Calculated properties

Within r2SCANh, Ag24(AsO4)(PO4)7 (I23) is found to have a net magnetic moment of 0.0 μB/atom.